Computed values

Al16 Pt7 Ti6 (Fm-3m) was studied in r2SCAN, where its shortest Pt–Al distance equals 2.48 Å and its shortest Ti–Al distance equals 2.77 Å.